Simulation summary

bare Cu(111) surface, surface Cu atom (bonded to 9 Cu, and to 2 Co of the adsorbate; level with the adsorbate-free surface's top heavy atom) beside the adsorbed product of the step CCTBA → CO* + C11H10Co2O5* (CCTBA dissociates at its Co-C bond), coverage 1.14 per nm²; r2SCAN ΔSCF on r2SCAN+rVV10 geometries (remark: its lab check passed, but had no case like this; the product may have lower forms); BE(Cu 2p3/2) relative to the Fermi edge with single-line experimental calibration 932.65 eV; ΔBE(Cu 2p3/2) vs. the substrate peak -0.16 eV; initial-state component of the Cu 2p3/2 binding energy shift with respect to the substrate line -0.25 eV; final-state component of the Cu 2p3/2 CLS (referenced to the substrate line) 0.09 eV